arsenopyrite-type OsAsS
functional: a model fitted to full electron-phonon transport (PBEsol, on bands fitted to HSE06's, with spin-orbit coupling)
optimal orientation-averaged p-type S²σ from a model fitted to full e-ph matrix elements: 9.2 μW/(cm K²)

(0001) Ba<sub>3</sub>(BO<sub>3</sub>)As surface [P6<sub>3</sub>/mmc]
functional: r²SCAN
remark: may be polar
specific surface energy: 0.67 J m-2

La<sub>3</sub>Si<sub>6</sub>N<sub>11</sub> [P4bm]
functional: HSE
calculated smallest direct gap: 4.28 eV

LiScS<sub>2</sub> [R-3m]
functional: time-dependent r2SCAN
main EELS peak energy (TDDFT): 19.6 eV

Y<sub>2</sub>O<sub>2</sub>Te [I4/mmm]
functional: r2SCAN with independent particles and HSE06's gap
polarization anisotropy of the absorption onset: 0.53 eV
independent-particle electronic dielectric constant: 6.27
theoretical maximum solar cell efficiency for a film 500 nm thick: 1.9 %
α at λ = 589 nm: 0.00 per μm

Ta<sub>8</sub>Al [R-3]
functional: r2SCAN+D4
G-modulus: 54 GPa
elastic modulus: 147 GPa

HfIrGe [Pnma]
functional: Eliashberg theory (on r2SCAN's linear response, with PBEsol's spin-orbit correction)
r2SCAN superconducting coherence length in the clean limit, including any spin-orbit correction: 21 nm
λ<sub>ep</sub>⟨(ħω)²⟩: 191.2 meV²
r2SCAN logarithmically averaged phonon energy ħω_log, with the spin-orbit coupling correction if any: 11.1 meV

Hf<sub>3</sub>SnO<sub>8</sub> [P2]
functional: Boltzmann equation in r2SCAN
off-diagonal fraction κ<sub>OD</sub>/κ<sub>L</sub> at 300 K (BTE, r2SCAN): 3.00 %
anisotropy factor κ<sub>lat</sub>(max)/κ<sub>lat</sub>(min) at T = 300 K from the BTE with the r2SCAN meta-GGA: 1.55
κ<sub>lat</sub> along the lowest-conductivity axis (T = 300 K, BTE, r²SCAN): 8.49 W/mK
mean fractional phonon linewidth ⟨Γ/ω⟩ at T = 300 K from r²SCAN: 1.3 %
average κ<sub>L</sub> (r2SCAN, 300 K): 11.41 W/mK

Al<sub>2</sub>Sn<sub>4</sub>O<sub>10</sub>(O<sub>2</sub>) [P-1]
functional: r²SCAN
optical dielectric constant calculated with r2SCAN: 3.30

ZnSc2Se4 [Fd-3m], temperature: 300
functional: HSE
largest eigenvalue of the κ<sub>l</sub> tensor at 300 K (HSE06 + BTE): 6.55 W/mK
isotopically pure mean κ<sub>L</sub> at 300 K (HSE06, BTE): 6.66 W/mK
four-phonon scattering fraction for heat-carrying phonons at 300 K (BTE, HSE06): 8.4 %
HSE06 BTE mean free path Λ<sub>50</sub> at 50% thermal conductivity accumulation at 300 K: 76.8 nm
κ<sub>ph</sub>(300 K) along a from HSE06 Boltzmann transport calculations: 6.55 W/mK
bb component of the lattice thermal conductivity tensor at 300 K (BTE with HSE06 force constants): 6.55 W/mK

Ag<sub>2</sub>CuCoO<sub>4</sub> [P2/m], temperature: 300, mass of: Cu, mass: 197.0
functional: Boltzmann equation in the hybrid HSE06, with Cu's mass set to 197
remark: without scattering by spins, k-mesh untested
κ<sub>L</sub> along b at 300 K (BTE, HSE06, one element's mass modified): 37.95 W/mK
HSE06 phonon thermal conductivity in the c direction at 300 K from the Boltzmann transport equation with the mass of one atomic species changed: 32.20 W/mK

Ti<sub>3</sub>NbO<sub>8</sub> [P2/m]
functional: r2SCAN+rVV10
calculated density: 4.72 g/cm³
E<sub>hull</sub> (compound itself excluded from the hull): 9 meV atom⁻¹
cohesive energy E<sub>c</sub>: 6.93 eV/atom
DOS(E<sub>F</sub>): 0.39 per eV per atom

K<sub>3</sub>Ca<sub>2</sub>BiO<sub>6</sub> [C2/m]
functional: r²SCAN
calculated density: 4.42 g/cm³
E<sub>hull</sub> (compound itself excluded from the hull): -47 meV atom⁻¹
cohesive energy E<sub>c</sub>: 4.25 eV/atom

Ti<sub>3</sub>SiN<sub>2</sub> [P6<sub>3</sub>/mmc]
functional: GGA-PBEsol
calculated VBM–CBM gap: 0.00 eV

Ag<sub>2</sub>In [P4<sub>2</sub>/mnm]
functional: r²SCAN
calculated density: 9.65 g/cm³
E<sub>hull</sub> (compound itself excluded from the hull): 33 meV atom⁻¹
cohesive energy E<sub>c</sub>: 2.74 eV/atom
DOS(E<sub>F</sub>): 0.25 per eV per atom

Cu<sub>3</sub>SiSe<sub>4</sub> [I-42m]
functional: r²SCAN
product λ⟨ω²⟩ of EPC constant and mean square phonon frequency in r2SCAN, with any SOC correction: 117 meV²
r2SCAN logarithmically averaged phonon energy ħω_log, with the spin-orbit coupling correction if any: 12.8 meV